Computed values

formula, symmetry, theory, energy relative to the P-6m2 ordering with 12% unlike pairs [meV/atom]
TiMoN2, P-3m1, PET-MAD-S 1.6 (machine-learned potential), -7.987